Simulation summary

## GaN, Mn substituting for Ga next to a Ga vacancy (MnGa–VGa), charge 0, spin 5/2, about Cs symmetry, nucleus: Ga with 4 N at 1.93 to 1.95 Å, 3.21 Å from the atom with the most spin, mean of 2 alike
DD-PBE0 on HSE06 geometries results
remark: may be spin-contaminated
quadrupole coupling eQVzz/h of ⁶⁹Ga: 3.39 MHz
net spin on the atom (in its Voronoi cell): 0.012 electrons

## monoclinic Ga₂O₃, Be substituting for Ga next to a H interstitial (Be_Ga–Hᵢ), charge +1, spin 1/2, on the Ga site with 4 O at a mean 1.84 Å, about C1 symmetry, nucleus: Ga with 4 O at 1.82 to 1.87 Å, 3.36 Å from the atom with the most spin
DD-PBE0 on HSE06 geometries results
quadrupole coupling eQVzz/h of ⁶⁹Ga: 21.7 MHz
net spin on the atom (in its Voronoi cell): -0.002 electrons